## hydroxylated α-cristobalite SiO2(101) (single silanols, 4.9 OH/nm²), C atom (in a molecule with no bond to the surface; bonded to O and Ru; one of 2 alike) of intact adsorbed RuCpEt(CO)2, coverage = 0.61/nm2
HSE06 ΔSCF on r2SCAN+rVV10 geometries results
remark: not checked against measurements
core-level C 1s binding-energy shift (relative to C bonded to O and Ru in gaseous RuCpEt(CO)2): 0.24 eV